1. LiZn2ScO4 (space group Ama2): rigid-ion Morse (force field) (remark: doubtful: it relaxed to a cell whose proportions differ from the given one's by over 8%) polycrystalline shear wave velocity 2.534 km s⁻¹, elastic Debye temperature θD 370.6 K
2. Ni1 Pd5 (space group P-62m, #189): DFT-PBEsol polycrystalline shear wave velocity 2.166 km s⁻¹, elastic Debye temperature θD 301.5 K
3. Co2 Cr2 Nb3 V1 (space group Cmmm, #65): PET-OMat-S (machine-learned potential) polycrystalline shear wave velocity 2.410 km s⁻¹, elastic Debye temperature θD 336.7 K
4. TaCoSi (space group F-43m): DFT-r2SCAN polycrystalline shear wave velocity 3.503 km s⁻¹, elastic Debye temperature θD 474.6 K
5. Ag3BrI2 (space group Imm2): GFN1-xTB (tight binding) polycrystalline shear wave velocity 1.234 km s⁻¹, elastic Debye temperature θD 127.8 K
6. Ag2 Cu1 Fr1 Se2 (space group C2/m, #12): DFT-r2SCAN polycrystalline shear wave velocity 1.155 km s⁻¹, elastic Debye temperature θD 118.9 K
7. ordered Y4FeIn0.5Ga2.5 (space group I4/mmm, #139): DFT-PBEsol polycrystalline shear wave velocity 2.360 km s⁻¹, elastic Debye temperature θD 281.3 K
8. Cu1 Pd1 Sr4 Zn2 (space group P-62m, #189): PET-OMat-S (machine-learned potential) polycrystalline shear wave velocity 2.006 km s⁻¹, elastic Debye temperature θD 205.1 K
9. Cd2 Hg1 S1 Se2 (space group Cm, #8): DFT-HSE06 polycrystalline shear wave velocity 1.676 km s⁻¹, elastic Debye temperature θD 185.0 K
10. Cr2 Fe1 Ga1 N1 (space group P4/mmm, #123): DFT-r2SCAN polycrystalline shear wave velocity 2.931 km s⁻¹, elastic Debye temperature θD 425.2 K
11. MnRh2In4 (space group P4/mmm): DFT-PBEsol polycrystalline shear wave velocity 2.134 km s⁻¹, elastic Debye temperature θD 271.4 K
12. As4 Ca1 Co4 La1 (space group P4/mmm, #123): DFT-r2SCAN polycrystalline shear wave velocity 2.729 km s⁻¹, elastic Debye temperature θD 353.2 K
13. Al2 Co1 Fe1 (space group I41/amd, #141): DFT (LDA) polycrystalline shear wave velocity 4.470 km s⁻¹, elastic Debye temperature θD 663.8 K
14. AuAgSn4 (space group Imma): PET-OMat-S (machine-learned potential) (remark: doubtful: it relaxed to a cell whose proportions differ from the given one's by over 8%) polycrystalline shear wave velocity 0.699 km s⁻¹, elastic Debye temperature θD 80.07 K
15. KAuCdSe2 (space group P2/c): DFT-r2SCAN polycrystalline shear wave velocity 1.178 km s⁻¹, elastic Debye temperature θD 128.3 K
16. Al1 Cs1 Te2 (space group C2/c, #15): DFT-PBEsol polycrystalline shear wave velocity 1.169 km s⁻¹, elastic Debye temperature θD 114.1 K
17. KGdSeS (space group P2/m): DFT-r2SCAN polycrystalline shear wave velocity 2.442 km s⁻¹, elastic Debye temperature θD 264.8 K
18. Ir1 Mo2 O6 (space group P-3m1, #164): DFT-r2SCAN (remark: not the ground state) polycrystalline shear wave velocity 3.214 km s⁻¹, elastic Debye temperature θD 501.1 K
19. Cu1 Ge1 S3 Y1 (space group P21/m, #11): DFT-PBEsol polycrystalline shear wave velocity 2.290 km s⁻¹, elastic Debye temperature θD 279.8 K
20. ordered Zr0.5Ti1.5B (space group P-1, #2): PET-OMat-S (machine-learned potential) polycrystalline shear wave velocity 3.925 km s⁻¹, elastic Debye temperature θD 538.3 K
21. NiPd3Au3Al (space group C222): SevenNet-0 (machine-learned potential) (remark: doubtful: it relaxed to a cell whose proportions differ from the given one's by over 8%) polycrystalline shear wave velocity 1.393 km s⁻¹, elastic Debye temperature θD 188.3 K
22. Fe2 Mn3 Pd1 (space group P3m1, #156), on the lattice of Mn3Fe2Ni: DFT-PBEsol polycrystalline shear wave velocity 4.050 km s⁻¹, elastic Debye temperature θD 619.2 K
23. Ba2 Cd2 Cu2 O5 (space group C2/m, #12): DFT-PBEsol polycrystalline shear wave velocity 2.037 km s⁻¹, elastic Debye temperature θD 277.0 K
24. Ga1 Mg1 Ti1 Zn1 (space group Pmmm, #47): DFT-PBEsol polycrystalline shear wave velocity 3.366 km s⁻¹, elastic Debye temperature θD 442.7 K